Computed values

Formula & Space group & Functional & B_0 [GPa] \\
\hline
orthorhombic YIr2Ga5 & Immm & r2SCAN meta-GGA & 113 \\
Cr2NiIr & P4/mmm & r2SCAN meta-GGA & 197 \\